When CaCN2 (R-3m) is measured, a = 3.68, c = 14.88 Å (F5_1 type) and the density is 2.29 g/cm³ (given as specific gravity). r2SCAN meta-GGA predicts that CaCN2 (space group R-3m) has a unit cell dimension a of 3.689 Å, a c-axis lattice parameter of 14.83 Å, a mass density of 2.283 g/cm^3, a nearest-neighbor distance averaged over all atoms of 1.539 Å, a shortest bond length from N to its first coordination sphere of 1.230 Å and a maximum first-shell N–neighbour separation r<sub>max</sub> of 1.230 Å.

When TiB2 (AlB2 type, P6/mmm) at ambient pressure is measured, a = 3.025, c = 3.233 Å. When TiB2 (P6/mmm) at ambient pressure is measured, the density is 4.48 g/cm³ (ceramic). DFT (PBEsol) predicts that hexagonal titanium diboride (at 7.5 GPa) has a unit cell dimension a of 2.995 Å, a c-axis lattice parameter of 3.150 Å, a mass density of 4.715 g/cm^3, a nearest-neighbor distance averaged over all atoms of 1.933 Å, a shortest bond length from Ti to its first coordination sphere of 2.339 Å and a maximum first-shell Ti–neighbour separation r<sub>max</sub> of 2.339 Å.